Simulation summary

[DFT (r2SCAN)] rhombohedral ILiMg2O6 (R3, #146): theoretical density = 4.34 g cm⁻³, energy relative to the most stable decomposition products = -44 meV per atom, E_coh per atom = 4.12 eV/atom
[DFT (r2SCAN)] brownmillerite C4AF: theoretical density = 3.75 g cm⁻³, energy relative to the most stable decomposition products = 7 meV per atom, E_coh per atom = 5.81 eV/atom [observed: density 3.73 g/cm³ (brownmillerite)]
[DFT (r2SCAN)] triclinic Mo12O48Sc7Zr (P1, #1): theoretical density = 3.10 g cm⁻³, energy relative to the most stable decomposition products = 18 meV per atom, E_coh per atom = 6.15 eV/atom, density of states at the Fermi level = 0.22 per eV per atom
[DFT (r2SCAN)] tetragonal Al4Co5Mn (P4/mmm, #123): theoretical density = 6.67 g cm⁻³, energy relative to the most stable decomposition products = 16 meV per atom, E_coh per atom = 4.57 eV/atom, density of states at the Fermi level = 0.26 per eV per atom